Computed values

formula  space group  system  theory  cell volume per atom [Å³/atom]
Hf2CN  Pm  -  DFT (r2SCAN)  12
ZnCdSSe  P3m1, trigonal  -1.6% uniaxial strain along [0001]  DFT-LDA  23